Calculated properties

We ran DFT (r2SCAN) on Al substituting for Si in SnSiC2 (space group R3m) (1 in 7) (remark: doubtful: it includes the strain energy of another functional's geometry) and found that its substitution energy is 0.5 eV.
We ran DFT (PBEsol) on Co-site Fe in RhCo (space group Amm2) (1-in-16 doping, with -1.2% equibiaxial strain parallel to (10-10)) and found that its substitution energy is -0.1 eV.